Calculated properties

LDA gives β-silicon nitride (+3.38% shear strain between [0001] and [11-20]) a lowest optical phonon at the zone centre (negative if imaginary) of 179.1 cm⁻¹.
r2SCAN+D3(BJ) predicts that Ca2Mg2AsS2Cl (Imm2, no. 44) has a lowest optical phonon at the zone centre (negative if imaginary) of -72.26 cm⁻¹, a mean electronic relative permittivity of 5.362 and a long-wavelength refractive index (mean over directions) of 2.316.
PBEsol predicts that Ta8MnMo (P-1, no. 2) (at 5 GPa) has a lowest optical phonon at the zone centre (negative if imaginary) of 111.9 cm⁻¹.
PET-OMAD-S (machine-learned potential) predicts that ordered Sn0.5Ge2.5C (R3m, no. 160) (-0.75% biaxial strain in the (0001) plane) has a lowest optical phonon at the zone centre (negative if imaginary) of 46.18 cm⁻¹.
r2SCAN predicts that RbNaCdF6 (P312, no. 149) (+3% shear strain between [11-20] and [0001]) has a lowest optical phonon at the zone centre (negative if imaginary) of 35.71 cm⁻¹.
r2SCAN+D3(BJ) predicts that WMo3Se8 (P-6m2) (+1.5% uniaxial strain along [11-20]) has a lowest optical phonon at the zone centre (negative if imaginary) of 16.38 cm⁻¹.
SevenNet-l3i5 (machine-learned potential) gives CaZnHgF6 (Imm2, no. 44) a lowest optical phonon at the zone centre (negative if imaginary) of -77.14 cm⁻¹.
r2SCAN gives MnIr2 (Cmmm, no. 65) a lowest optical phonon at the zone centre (negative if imaginary) of 97.73 cm⁻¹.
PBEsol gives ordered BaFeRhSb0.5As1.5 (C2, no. 5) a lowest optical phonon at the zone centre (negative if imaginary) of 66.40 cm⁻¹.
PBEsol gives Ti2MoAlN2 (Imm2, no. 44) (at 12 GPa) a lowest optical phonon at the zone centre (negative if imaginary) of 163.1 cm⁻¹.
r2SCAN gives OsPdP (F-43m, no. 216) a lowest optical phonon at the zone centre (negative if imaginary) of 216.8 cm⁻¹.
r2SCAN gives AgSbS (C2/m) a lowest optical phonon at the zone centre (negative if imaginary) of 25.14 cm⁻¹.
HSE06 gives SnPb2CGe2 (I-4m2, no. 119) a lowest optical phonon at the zone centre (negative if imaginary) of 41.01 cm⁻¹.
PBEsol gives IrO2 (P42/mnm) (+1% uniaxial strain along [100]) a lowest optical phonon at the zone centre (negative if imaginary) of 178.1 cm⁻¹.
PBEsol predicts that MgIn2GeN4 (I-42m, no. 121) has a lowest optical phonon at the zone centre (negative if imaginary) of 138.2 cm⁻¹.
PBEsol gives CdPbSn2Te4 (P2/m, no. 10) a lowest optical phonon at the zone centre (negative if imaginary) of 26.32 cm⁻¹.
HSE06+D3 predicts that H5NBr2 (Imm2, no. 44) (at 6 GPa) has a lowest optical phonon at the zone centre (negative if imaginary) of 97.11 cm⁻¹.
rVV10 gives SnSb2Te4 (R-3m) (-2.4% biaxial strain in the (0001) plane) a lowest optical phonon at the zone centre (negative if imaginary) of 32.99 cm⁻¹.
HSE06 gives CaZn (Cmcm) a lowest optical phonon at the zone centre (negative if imaginary) of 106.0 cm⁻¹.
PBEsol predicts that LiNbRhIn (F-43m, no. 216) has a lowest optical phonon at the zone centre (negative if imaginary) of 181.3 cm⁻¹, a mean lattice thermal conductivity at 300 K of 12.68 W/(m K) and a mean lattice thermal conductivity at 300 K with a single isotope of each element of 12.70 W/(m K).
r2SCAN+rVV10 gives Tl3TeBr (C2/m, no. 12) (on the lattice of Tl3TeCl) a lowest optical phonon at the zone centre (negative if imaginary) of 14.76 cm⁻¹.
BEEF-vdW gives AgCu (P63/mmc, no. 194) a lowest optical phonon at the zone centre (negative if imaginary) of 74.83 cm⁻¹.
HISS gives YNiHgGe2 (I-4m2, no. 119) a lowest optical phonon at the zone centre (negative if imaginary) of 40.43 cm⁻¹.
HSE06 predicts that LaYRhGe (Amm2, no. 38) has a lowest optical phonon at the zone centre (negative if imaginary) of 13.29 cm⁻¹.
r2SCAN predicts that MgZr2Au3 (P4/mmm) (on the lattice of MgTi2Au3) has a lowest optical phonon at the zone centre (negative if imaginary) of 73.11 cm⁻¹.
PET-OMAD-S (machine-learned potential) predicts that IrGe (P213, no. 198) has a lowest optical phonon at the zone centre (negative if imaginary) of 84.44 cm⁻¹.
PET-OMAD-S (machine-learned potential) gives IrPt2Al2 (P-3m1) a lowest optical phonon at the zone centre (negative if imaginary) of 120.2 cm⁻¹.
HSE06 predicts that BiGaF6 (R-3) (+1% biaxial strain in the (11-20) plane, other dimensions held) has a lowest optical phonon at the zone centre (negative if imaginary) of 67.54 cm⁻¹.
PBEsol gives Ag3SbTe4 (I-42m, no. 121) a lowest optical phonon at the zone centre (negative if imaginary) of 26.25 cm⁻¹.
SevenNet-l3i5 (machine-learned potential) predicts that ZrVW2 (P4/mmm) (remark: doubtful: it relaxed to a cell whose proportions differ from the given one's by over 8%) has a lowest optical phonon at the zone centre (negative if imaginary) of 103.7 cm⁻¹.
r2SCAN gives Ba3LaO4 (C2/m) (-4.5% biaxial strain in the (001) plane, other dimensions held) a lowest optical phonon at the zone centre (negative if imaginary) of 88.99 cm⁻¹.
PBEsol predicts that MoAs2 (molybdenum diarsenide) (C2/m, no. 12) (+1.6% biaxial strain in the (001) plane) has a lowest optical phonon at the zone centre (negative if imaginary) of 136.8 cm⁻¹.